Simulation summary

crystal; system; theory; remark; In 3d core-level binding energy shift relative to the In average in the defect-free film [eV]
InGaZnO4 in the amorphous phase; "In atom (with a share of the trapped electrons; neighbours O at 2.13, 2.16, 2.26, 2.34 and 2.47 Å; nearest metal In at 2.96 Å; 3.86 Å from the defect) at an O vacancy holding one H (charge -1; as H on metal; the missing O was bonded to 3 In; nearest metals In at 1.9 Å, In at 2.0 Å, In at 2.2 Å, Zn at 3.0 Å and In at 3.1 Å)"; HSE06 ΔSCF on r2SCAN geometries; "not checked against measurements; a learned potential made the glass; it may ionize in a larger cell; metals trap two of the electrons, and in HSE06 such forms are almost never as stable as charge +1; without the cell's charged background, about 0.2 eV higher per unit of positive charge"; -0.14